{"compound": "gallium(III) nitride (GaN)", "system": "point defect Ta(Ga), charge +1, spin 1/2, about Cs symmetry, nucleus: Ta with 4 N at 1.98 to 2.05 Å, part of the defect and with the most spin", "method": "DD-PBE0 on HSE06 geometries", "remark": "transition-metal guests' couplings missed their lab check; much of the isotropic part may be the PAW potential's error; the PAW potential made test molecules' isotropic parts too large; the orbital term is left out, and may be large; the isotropic part lacks core polarization", "isotropic hyperfine coupling constant of ¹⁸¹Ta [MHz]": -371}
{"compound": "monoclinic hafnium dioxide", "system": "Ca(Hf)-Ta(Hf), charge -2, spin 1/2, about C1 symmetry, nucleus: Ta with 7 O at 1.96 to 2.26 Å, part of the defect and with the most spin", "method": "PBEsol on HSE06 geometries", "remark": "transition-metal guests' couplings missed their lab check; much of the isotropic part may be the PAW potential's error; the PAW potential made test molecules' isotropic parts too large; the orbital term is left out, and may be large; the isotropic part lacks core polarization", "isotropic hyperfine coupling constant of ¹⁸¹Ta [MHz]": -257}